Measurements on the (110) surface of InP (F-43m) find an electron affinity of 4.38 eV (single crystal, (110) face, photoelectric threshold minus gap).
Q: What does DFT (PBE) give for the (110) surface of zinc-blende InP (16.8-Å-thick slab)?
A: The E$_{vac}$ − E$_{CBM}$ is 4.28 eV.

Task: estimate the DFT (PBEsol) result for the (11-20) surface of rhombohedral Be$_3$CdS$_3$Se in R3m, #160 (3.6-Å-thick slab).
Answer: E$_{vac}$ − E$_{CBM}$ 3.25 eV